Q: What does r²SCAN+rVV10 give for triclinic C14H14Cl2N2O4 (P-1, triclinic)?
A: The atomic volume is 10.0 Å³/atom.